Calculated properties

Sn substituting for one Si atom at a depth of 5.0 Å in Si/Ti-terminated TiSi(210), axes b < c < a by rev-vdW-DF2 -> height of Sn relative to the top atomic plane of the clean surface -4.95 angstrom, distance of Sn from the ideal lattice position 0.13 angstrom, distance from the tin atom to its nearest silicon neighbor 2.56 angstrom, distance from the tin atom to its nearest titanium neighbor 2.62 angstrom, partial charge on Sn from Bader analysis -0.85 e, maximum host-atom displacement 0.20 angstrom